Simulation summary

With PBE0-D3(BJ), we obtain for gaseous BPh3 a dipole moment of 0.00 D, an orbital energy of the HOMO of -7.15 eV, a theoretical ΔE_HOMO-LUMO of 5.24 eV, a zero point energy of 731.5 kJ/mol, a standard absolute molar entropy, 298 K of 494 J/(mol K) and a harmonic frequency of the strongest IR band of 1288 1/cm. Calculations on Sn on In's site next to a vacancy of In in InGaZnO4 (P2/m) (with its cations ordered, in its lowest form at each charge) with r2SCAN meta-GGA (remark: not checked against measurements) yield a charge-state -2 relaxation volume, Fermi level pinned to the valence band edge of -2.7 Å3, a relaxation volume for q = -2, EF at the CBM of -9.1 Å3, a strain derivative of the defect formation energy, dE_f/dε, for biaxial tension in the (001) plane, q = -2, EF at the VBM of 30 meV/% and a strain derivative of the defect formation energy under uniaxial tension along [100], charge state -2, Fermi level at the VBM of 14 meV/%.